Compound	Space group	Case	Functional	Remark	Result
Fe4Co	Fmmm	+2% biaxial strain in the (001) plane	SevenNet-0 (machine-learned potential)	doubtful: it relaxed to a cell whose proportions differ from the given one's by over 8%	E_strain 5.334 meV/atom; avg. in-plane stress (+ = tension) 2.701 GPa
Ti3AlC2	P63/mmc	+2% uniaxial strain along [11-20]	PET-MAD-S 1.6 (machine-learned potential)	-	E_strain 4.499 meV/atom; axial stress under uniaxial loading (tensile positive) 5.659 GPa
WSeS	-	sheet, +2.25% uniaxial strain along the shortest lattice vector	Stillinger-Weber (force field)	-	E_strain 5.607 meV/atom; σ_2D (uniaxial, tensile positive) 2.662 N/m
orthorhombic GaAlAsBi	I212121, No. 24	+1% biaxial strain parallel to (001)	DFT-PBEsol	-	E_strain 1.255 meV/atom; avg. in-plane stress (+ = tension) 0.781 GPa